Calculated properties

| Crystal | Case | Method | Remark | Ru-C bond length in the transition state (breaking bond) [Å] | net atomic Bader charges summed over the adsorbate in the transition state [e] | ZPE correction to Ea,fwd [eV] |
|---|---|---|---|---|---|---|
| reaction Ru(chd)(CO)3* → Ru(chd)(CO)2* + CO* on Al-terminated RuAl(100) precovered with 14.9 Al per nm² | 1.61 nm² cell, chd: 1,3-cyclohexadiene | rev-vdW-DF2 | the saddle has no imaginary mode on a rigid slab; the layer is metastable | 2.50 | -4.39 | -0.07 |